melt-quenched amorphous Te73Ge17As10 was studied in r²SCAN+rVV10 (remark: a learned potential made the glass), where its density d equals 5.39 g cm⁻³.